According to EV93, monoclinic Al3NO6PSc3 (space group #8) has a mean electron mass of 1.07 m_e. According to TASK, triclinic AlInNa2S3Se (space group #1) has a mean electron mass of 0.61 m_e.